DFT results

When tetragonal La4Pt6ZnHgSn8 (I-42m, No. 121) is calculated with PET-MAD-S 1.6 (machine-learned potential) (remark: doubtful: the cell and its end members may not have kept one structure), the La2Pt3ZnSn4–La2Pt3HgSn4 mixing energy (P-4m2 endmembers as reference) is -3.865 meV atom⁻¹.